compound & system & method & remark & −E_form per atom of the adsorbed cluster, relative to isolated adatoms (positive = stable) [eV] & ΔE for detaching one adatom to infinite separation on the surface [eV] & per-atom energy with the bulk metal as zero [eV] & cohesive energy per atom of the adsorbed cluster, including its bonding to the surface, vs. free atoms (positive = bound) [eV] & binding energy relative to separate adsorbed clusters of 3 and 2 atoms (positive if bound) [eV] \\
\hline
a 5-atom Al cluster on Ir(111) & lowest form found, unreacted with the surface & RPBE & the same calculation in r2SCAN+rVV10 missed its lab check; a larger cell may hold a lower, longer shape & 0.18 & 0.26 & -0.96 & 4.12 & 0.30 \\